With HSE06+SOC, we obtain for electrons in Ag2Al2Se3S (space group C2) a Seebeck coefficient at 600 K (doping 1e+18 per cm³) of -370 μV/K, a Seebeck coefficient at 600 K (doping 1e+19 per cm³) of -184 μV/K and a Seebeck coefficient at 600 K (doping 1e+20 per cm³) of -57 μV/K.
With r2SCAN+SOC, we obtain for hole transport in CuInZrSe2S (space group Cmcm) (remark: The undoped crystal's own electrons and holes change the coefficient by 10 μV/K or more up to 10¹⁸ per cm³ at 600 K and up to 10¹⁹ at 900 K, and the second set's often at heavier doping and lower temperature too. Those values hang on the gap, and on giving electrons and holes the same relaxation time. r2SCAN usually makes a gap too narrow. HSE06 gives these bands a gap of 0.79 eV) a Seebeck coefficient at 600 K (doping 1e+18 per cm³) of 285 μV/K, a Seebeck coefficient at 600 K (doping 1e+19 per cm³) of 322 μV/K, a Seebeck coefficient at 600 K (doping 1e+20 per cm³) of 174 μV/K and a Seebeck coefficient at 600 K (doping 1e+21 per cm³) of 76 μV/K.
Calculations on n-type carriers in chalcopyrite magnesium silicon nitride with r2SCAN+SOC yield a Seebeck coefficient at 600 K (doping 1e+18 per cm³) of -473 μV/K, a Seebeck coefficient at 600 K (doping 1e+19 per cm³) of -278 μV/K and a Seebeck coefficient at 600 K (doping 1e+20 per cm³) of -109 μV/K.
With r2SCAN+SOC, we obtain for n-type carriers in Cu2MoO4 (space group Fddd) a Seebeck coefficient at 600 K (doping 1e+18 per cm³) of -784 μV/K, a Seebeck coefficient at 600 K (doping 1e+19 per cm³) of -586 μV/K, a Seebeck coefficient at 600 K (doping 1e+20 per cm³) of -388 μV/K and a Seebeck coefficient at 600 K (doping 1e+21 per cm³) of -195 μV/K.
With HSE06+SOC, we obtain for electrons in Ba4VN4 (space group P-1) a Seebeck coefficient at 600 K (doping 1e+18 per cm³) of -51 μV/K, a Seebeck coefficient at 600 K (doping 1e+19 per cm³) of -272 μV/K, a Seebeck coefficient at 600 K (doping 1e+20 per cm³) of -263 μV/K and a Seebeck coefficient at 600 K (doping 1e+21 per cm³) of -98 μV/K.
With r2SCAN+SOC, we obtain for hole transport in Ba3SrMg4F16 (space group Cm) (remark: The holes are so heavy that they may hop rather than move in bands, which the calculation assumes) a Seebeck coefficient at 600 K (doping 1e+18 per cm³) of 779 μV/K, a Seebeck coefficient at 600 K (doping 1e+19 per cm³) of 581 μV/K, a Seebeck coefficient at 600 K (doping 1e+20 per cm³) of 383 μV/K and a Seebeck coefficient at 600 K (doping 1e+21 per cm³) of 188 μV/K.
With r2SCAN+SOC, we obtain for hole transport in ZrTiSe4 (space group P2/m) (remark: The undoped crystal's own electrons and holes change the coefficient by 10 μV/K or more up to 10¹⁹ per cm³ at 300 K, up to 10²⁰ at 600 K and up to 10²⁰ at 900 K, and the second set's often at heavier doping and lower temperature too. Those values hang on the overlap, and on giving electrons and holes the same relaxation time. r2SCAN can close a real gap. HSE06 gives these bands a gap of 0.23 eV) a Seebeck coefficient at 600 K (doping 1e+18 per cm³) of 23 μV/K, a Seebeck coefficient at 600 K (doping 1e+19 per cm³) of 29 μV/K, a Seebeck coefficient at 600 K (doping 1e+20 per cm³) of 79 μV/K and a Seebeck coefficient at 600 K (doping 1e+21 per cm³) of 56 μV/K.
With r2SCAN+SOC, we obtain for hole transport in Ga2Se5 (space group I4/m) a Seebeck coefficient at 600 K (doping 1e+18 per cm³) of 736 μV/K, a Seebeck coefficient at 600 K (doping 1e+19 per cm³) of 538 μV/K, a Seebeck coefficient at 600 K (doping 1e+20 per cm³) of 340 μV/K and a Seebeck coefficient at 600 K (doping 1e+21 per cm³) of 145 μV/K.
Calculations on electrons in hilgardite-1A (Ca2B5O9Cl·H2O) (space group P1) with HSE06+SOC yield a Seebeck coefficient at 600 K (doping 1e+18 per cm³) of -512 μV/K, a Seebeck coefficient at 600 K (doping 1e+19 per cm³) of -316 μV/K and a Seebeck coefficient at 600 K (doping 1e+20 per cm³) of -137 μV/K.
With HSE06+SOC, we obtain for n-type carriers in CaMgGe (space group P-62m) a Seebeck coefficient at 600 K (doping 1e+18 per cm³) of -237 μV/K, a Seebeck coefficient at 600 K (doping 1e+19 per cm³) of -206 μV/K and a Seebeck coefficient at 600 K (doping 1e+20 per cm³) of -141 μV/K.
Calculations on hole transport in Na2OsO4 (space group P-62m) with r2SCAN+SOC (remark: The undoped crystal's own electrons and holes change the coefficient by 10 μV/K or more up to 10¹⁹ per cm³ at 600 K and up to 10²⁰ at 900 K, and the second set's often at heavier doping and lower temperature too. Those values hang on the gap, and on giving electrons and holes the same relaxation time. r2SCAN usually makes a gap too narrow. HSE06 gives these bands a gap of 1.79 eV) yield a Seebeck coefficient at 600 K (doping 1e+18 per cm³) of 520 μV/K, a Seebeck coefficient at 600 K (doping 1e+19 per cm³) of 523 μV/K, a Seebeck coefficient at 600 K (doping 1e+20 per cm³) of 400 μV/K and a Seebeck coefficient at 600 K (doping 1e+21 per cm³) of 205 μV/K.
Calculations on hole transport in Ba2YScS5 (space group Cmc21) with HSE06+SOC yield a Seebeck coefficient at 600 K (doping 1e+18 per cm³) of 576 μV/K, a Seebeck coefficient at 600 K (doping 1e+19 per cm³) of 380 μV/K, a Seebeck coefficient at 600 K (doping 1e+20 per cm³) of 195 μV/K and a Seebeck coefficient at 600 K (doping 1e+21 per cm³) of 73 μV/K.
Calculations on n-type carriers in Ba3Ta2S8 (space group P2/m) with HSE06+SOC yield a Seebeck coefficient at 600 K (doping 1e+18 per cm³) of -500 μV/K, a Seebeck coefficient at 600 K (doping 1e+19 per cm³) of -304 μV/K, a Seebeck coefficient at 600 K (doping 1e+20 per cm³) of -130 μV/K and a Seebeck coefficient at 600 K (doping 1e+21 per cm³) of -15 μV/K.
Calculations on hole transport in ZrAl8C7 (space group R-3m) with r2SCAN+SOC (remark: The undoped crystal's own electrons and holes change the coefficient by 10 μV/K or more up to 10²⁰ per cm³ at 300 K, up to 10²¹ at 600 K and up to 10²¹ at 900 K, and the second set's often at heavier doping and lower temperature too. Those values, of which some even have their sign reversed, hang on the overlap, and on giving electrons and holes the same relaxation time. r2SCAN can close a real gap. HSE06 gives these bands a gap of 0.30 eV) yield a Seebeck coefficient at 600 K (doping 1e+18 per cm³) of -67 μV/K, a Seebeck coefficient at 600 K (doping 1e+19 per cm³) of -65 μV/K, a Seebeck coefficient at 600 K (doping 1e+20 per cm³) of -48 μV/K and a Seebeck coefficient at 600 K (doping 1e+21 per cm³) of 91 μV/K.
Calculations on hole transport in skutterudite iridium triphosphide (space group Im-3) with HSE06+SOC yield a Seebeck coefficient at 600 K (doping 1e+18 per cm³) of 357 μV/K, a Seebeck coefficient at 600 K (doping 1e+19 per cm³) of 174 μV/K and a Seebeck coefficient at 600 K (doping 1e+20 per cm³) of 54 μV/K.
With HSE06+SOC, we obtain for n-type carriers in LaNb7O19 (space group P321) a Seebeck coefficient at 600 K (doping 1e+18 per cm³) of -683 μV/K, a Seebeck coefficient at 600 K (doping 1e+19 per cm³) of -484 μV/K, a Seebeck coefficient at 600 K (doping 1e+20 per cm³) of -285 μV/K and a Seebeck coefficient at 600 K (doping 1e+21 per cm³) of -78 μV/K.
Calculations on n-type carriers in Ba6Te2Se3S (space group C2/m) with HSE06+SOC yield a Seebeck coefficient at 600 K (doping 1e+18 per cm³) of -582 μV/K, a Seebeck coefficient at 600 K (doping 1e+19 per cm³) of -385 μV/K, a Seebeck coefficient at 600 K (doping 1e+20 per cm³) of -196 μV/K and a Seebeck coefficient at 600 K (doping 1e+21 per cm³) of -58 μV/K.
Calculations on hole transport in GeB4O7 (space group Pmn21) with r2SCAN+SOC yield a Seebeck coefficient at 600 K (doping 1e+18 per cm³) of 708 μV/K, a Seebeck coefficient at 600 K (doping 1e+19 per cm³) of 510 μV/K, a Seebeck coefficient at 600 K (doping 1e+20 per cm³) of 318 μV/K and a Seebeck coefficient at 600 K (doping 1e+21 per cm³) of 159 μV/K.
With HSE06+SOC, we obtain for holes in BaZnBi2 (space group I4/mmm) a Seebeck coefficient at 600 K (doping 1e+18 per cm³) of 17 μV/K, a Seebeck coefficient at 600 K (doping 1e+19 per cm³) of 18 μV/K, a Seebeck coefficient at 600 K (doping 1e+20 per cm³) of 30 μV/K and a Seebeck coefficient at 600 K (doping 1e+21 per cm³) of 37 μV/K.
With r2SCAN+SOC, we obtain for hole transport in Ag3CrO4Cl (space group P4/nmm) (remark: The undoped crystal's own electrons and holes change the coefficient by 10 μV/K or more up to 10¹⁸ per cm³ at 900 K, and the second set's often at heavier doping and lower temperature too. Those values hang on the gap, and on giving electrons and holes the same relaxation time. r2SCAN usually makes a gap too narrow. HSE06 gives these bands a gap of 2.25 eV) a Seebeck coefficient at 600 K (doping 1e+18 per cm³) of 741 μV/K, a Seebeck coefficient at 600 K (doping 1e+19 per cm³) of 543 μV/K, a Seebeck coefficient at 600 K (doping 1e+20 per cm³) of 344 μV/K and a Seebeck coefficient at 600 K (doping 1e+21 per cm³) of 145 μV/K.
With HSE06+SOC, we obtain for n-type carriers in stannite-type Cu2HgSiTe4 a Seebeck coefficient at 600 K (doping 1e+18 per cm³) of -445 μV/K, a Seebeck coefficient at 600 K (doping 1e+19 per cm³) of -254 μV/K and a Seebeck coefficient at 600 K (doping 1e+20 per cm³) of -100 μV/K.
Calculations on hole transport in BaZnSbF (space group P4/nmm) with r2SCAN+SOC (remark: The undoped crystal's own electrons and holes change the coefficient by 10 μV/K or more up to 10²⁰ per cm³ at 300 K, up to 10²⁰ at 600 K and up to 10²¹ at 900 K, and the second set's often at heavier doping and lower temperature too. Those values, of which some even have their sign reversed, hang on the gap, and on giving electrons and holes the same relaxation time. r2SCAN can close a real gap) yield a Seebeck coefficient at 600 K (doping 1e+18 per cm³) of 1 μV/K, a Seebeck coefficient at 600 K (doping 1e+19 per cm³) of 3 μV/K, a Seebeck coefficient at 600 K (doping 1e+20 per cm³) of 21 μV/K and a Seebeck coefficient at 600 K (doping 1e+21 per cm³) of 45 μV/K.
With r2SCAN+SOC, we obtain for holes in MoTe2 (space group P-6m2) (remark: The undoped crystal's own electrons and holes change the coefficient by 10 μV/K or more up to 10¹⁹ per cm³ at 900 K, and the second set's often at heavier doping and lower temperature too. Those values hang on the gap, and on giving electrons and holes the same relaxation time. r2SCAN usually makes a gap too narrow. HSE06 gives these bands a gap of 1.25 eV) a Seebeck coefficient at 600 K (doping 1e+18 per cm³) of 616 μV/K, a Seebeck coefficient at 600 K (doping 1e+19 per cm³) of 420 μV/K, a Seebeck coefficient at 600 K (doping 1e+20 per cm³) of 231 μV/K and a Seebeck coefficient at 600 K (doping 1e+21 per cm³) of 108 μV/K.
With r2SCAN+SOC, we obtain for hole transport in tantalum tetratelluride (space group P4/mcc) (remark: The undoped crystal's own electrons and holes change the coefficient by 10 μV/K or more up to 10²¹ per cm³ at 300 K, up to 10²¹ at 600 K and up to 10²¹ at 900 K, and the second set's often at heavier doping and lower temperature too. Those values, of which some even have their sign reversed, hang on the overlap, and on giving electrons and holes the same relaxation time. r2SCAN can close a real gap. HSE06 gives these bands no gap) a Seebeck coefficient at 600 K (doping 1e+18 per cm³) of -11 μV/K, a Seebeck coefficient at 600 K (doping 1e+19 per cm³) of -11 μV/K, a Seebeck coefficient at 600 K (doping 1e+20 per cm³) of -11 μV/K and a Seebeck coefficient at 600 K (doping 1e+21 per cm³) of -13 μV/K.
Calculations on n-type carriers in CoSi3P3 (space group P21) with HSE06+SOC yield a Seebeck coefficient at 600 K (doping 1e+18 per cm³) of -694 μV/K, a Seebeck coefficient at 600 K (doping 1e+19 per cm³) of -496 μV/K, a Seebeck coefficient at 600 K (doping 1e+20 per cm³) of -301 μV/K and a Seebeck coefficient at 600 K (doping 1e+21 per cm³) of -125 μV/K.
Calculations on holes in Cd2OTe (space group I-42d) with HSE06+SOC yield a Seebeck coefficient at 600 K (doping 1e+18 per cm³) of -127 μV/K, a Seebeck coefficient at 600 K (doping 1e+19 per cm³) of 486 μV/K, a Seebeck coefficient at 600 K (doping 1e+20 per cm³) of 341 μV/K and a Seebeck coefficient at 600 K (doping 1e+21 per cm³) of 149 μV/K.
Calculations on n-type carriers in AgTiO(AsO4) (space group C2/c) with HSE06+SOC yield a Seebeck coefficient at 600 K (doping 1e+18 per cm³) of -674 μV/K, a Seebeck coefficient at 600 K (doping 1e+19 per cm³) of -477 μV/K, a Seebeck coefficient at 600 K (doping 1e+20 per cm³) of -288 μV/K and a Seebeck coefficient at 600 K (doping 1e+21 per cm³) of -133 μV/K.
With HSE06+SOC, we obtain for electrons in Tl2SnAs2S6 (space group P-3) a Seebeck coefficient at 600 K (doping 1e+18 per cm³) of -456 μV/K, a Seebeck coefficient at 600 K (doping 1e+19 per cm³) of -263 μV/K and a Seebeck coefficient at 600 K (doping 1e+20 per cm³) of -106 μV/K.
With r2SCAN+SOC, we obtain for hole transport in Ca2ScSbO6 (space group P21/c) a Seebeck coefficient at 600 K (doping 1e+18 per cm³) of 851 μV/K, a Seebeck coefficient at 600 K (doping 1e+19 per cm³) of 652 μV/K, a Seebeck coefficient at 600 K (doping 1e+20 per cm³) of 454 μV/K and a Seebeck coefficient at 600 K (doping 1e+21 per cm³) of 258 μV/K.
With HSE06+SOC, we obtain for hole transport in Cu2HgSiSe2S2 (space group C2) a Seebeck coefficient at 600 K (doping 1e+18 per cm³) of 616 μV/K, a Seebeck coefficient at 600 K (doping 1e+19 per cm³) of 421 μV/K, a Seebeck coefficient at 600 K (doping 1e+20 per cm³) of 245 μV/K and a Seebeck coefficient at 600 K (doping 1e+21 per cm³) of 129 μV/K.
Calculations on holes in YAgSn (space group P63mc) with r2SCAN+SOC (remark: The undoped crystal's own electrons and holes change the coefficient by 10 μV/K or more up to 10²⁰ per cm³ at 300 K, up to 10²⁰ at 600 K and up to 10²¹ at 900 K, and the second set's often at heavier doping and lower temperature too. Those values, of which some even have their sign reversed, hang on the overlap, and on giving electrons and holes the same relaxation time. r2SCAN can close a real gap. HSE06 gives these bands no gap) yield a Seebeck coefficient at 600 K (doping 1e+18 per cm³) of -26 μV/K, a Seebeck coefficient at 600 K (doping 1e+19 per cm³) of -26 μV/K, a Seebeck coefficient at 600 K (doping 1e+20 per cm³) of -24 μV/K and a Seebeck coefficient at 600 K (doping 1e+21 per cm³) of 24 μV/K.
With HSE06+SOC, we obtain for hole transport in C18H15AgN4O4 (space group P-1) (remark: The holes are so heavy that they may hop rather than move in bands, which the calculation assumes) a Seebeck coefficient at 600 K (doping 1e+18 per cm³) of 719 μV/K, a Seebeck coefficient at 600 K (doping 1e+19 per cm³) of 521 μV/K, a Seebeck coefficient at 600 K (doping 1e+20 per cm³) of 322 μV/K and a Seebeck coefficient at 600 K (doping 1e+21 per cm³) of 111 μV/K.